formula, space group, system, method, result
MoCo2Ni, "Fmmm, #69", -, r²SCAN+rVV10, volume 11.3 Å³/atom
Ni2Cu7, P-31m, "neutral Ni-on-Cu antisite (next to 6 Cu and 6 Ni), 27-atom cell, Ni-rich", r²SCAN+rVV10, formation energy 0.07 eV